Simulation summary

SevenNet-0 (machine-learned potential) predicts that Ti2GeO in R-3m (remark: doubtful: the cell is unstable against strain in DFT) has a bulk modulus B0 of 161 GPa.